- V_O + NH complex near the a-SiO2/a-InGaZnO4 interface, distance from interface 1 into the amorphous InGaZnO4: 1.3 Å: HSE06 (remark: one site in one model; this method missed its lab check) isotropic N-14 hyperfine coupling of the atom with the most spin (charge state +1) 34.8 MHz